DFT results

Hf<sub>2</sub>PdPt [Amm2] / r2SCAN / field gradient Vzz (Pt) 31.8 ×10²¹ V/m² / field gradient's asymmetry (Pt) 0.22
Y<sub>2</sub>AuC [P6<sub>3</sub>/mmc] / r2SCAN / field gradient Vzz (Au) 15.9 ×10²¹ V/m² / field gradient's asymmetry (Au) 0.00 / quadrupole coupling size (Au) 210 MHz / highest NQR line (Au) 105 MHz
Sc<sub>2</sub>ZrNiAu<sub>2</sub>Al<sub>3</sub> [Amm2] / r2SCAN / field gradient Vzz (Au) -11.7 ×10²¹ V/m² / field gradient's asymmetry (Au) 0.99 / quadrupole coupling size (Au) 155 MHz / highest NQR line (Au) 89.3 MHz
Ta5NbPt2 [P-4m2] / r2SCAN / field gradient Vzz (Pt) 1.67 ×10²¹ V/m² / field gradient's asymmetry (Pt) 0.74